{"formula": "In2AlP3", "sg": "Imm2", "xc": "DFT (r2SCAN)", "rigidity modulus [GPa]": 39, "modulus of elasticity [GPa]": 101}
{"formula": "beta-tellurium trioxide", "xc": "diffusion Monte Carlo on cohesion (with LDA's fixed nodes, against r²SCAN)", "DMC correction to E_coh [eV atom⁻¹]": -0.36}
{"formula": "pyrochlore yttrium iridate", "xc": "DFT (r2SCAN)", "volumetric mass density [g/cc]": 8.53, "ΔE vs. competing phases [meV per atom]": -26, "E_coh [eV atom⁻¹]": 6.16, "N(EF) [per eV per atom]": 0.25}
{"formula": "Al2VTe4", "sg": "P-3m1", "xc": "r²SCAN+rVV10", "volumetric mass density [g/cc]": 4.88, "ΔE vs. competing phases [meV per atom]": 1, "E_coh [eV atom⁻¹]": 3.76}